DFT results

r²SCAN gives CaNiRhSi₂ (I4̄m2, tetragonal) a bulk modulus of 121 GPa.
r²SCAN predicts that Ca₃PtAl₃Ge₂ (P6̄2m, hexagonal) has a bulk modulus of 76 GPa.
r²SCAN+U predicts that CoPtIrO6 (P-31c) has a bulk modulus of 145 GPa.
r²SCAN+rVV10 predicts that BaSrMgSb₂ (Cmc2₁, orthorhombic) has a bulk modulus of 34 GPa.
r²SCAN predicts that Ta₄Nb₃Mn (P4/mmm, tetragonal) has a bulk modulus of 199 GPa.
r²SCAN predicts that MgNiPdSn (F4̄3m, cubic) has a bulk modulus of 127 GPa.
r²SCAN gives Ti₆PdAl (C2/m, monoclinic) a bulk modulus of 115 GPa.
r²SCAN+rVV10 predicts that BaEr₂Te₄ (Pnma, orthorhombic) has a bulk modulus of 46 GPa.